formula & system & functional & remark & pseudocubic lattice parameter, shortest axis [Å] & intermediate pseudo-cubic cell parameter [Å] & pseudocubic long-axis length [Å] \\
\hline
tetragonal (P42/nmc) ZrO2 with Ce on 6.25% of the cation sites & clamped to the polar phase's (111) plane at -2% biaxial strain, in its own lowest orientation, one quasi-random Zr30Ce2O64 cell & DFT (LDA) & not checked against measurements & 5.030 & 5.036 & 5.121 \\
monoclinic P21/c Hf$_{0.5}$Zr$_{0.5}$O$_2$ & +3% biaxial strain relative to the polar phase's (101) plane, lowest-energy orientation for this phase, one Hf$_{16}$Zr$_{16}$O$_{64}$ SQS cell & DFT-PBEsol & not checked against measurements & 5.000 & 5.129 & 5.185 \\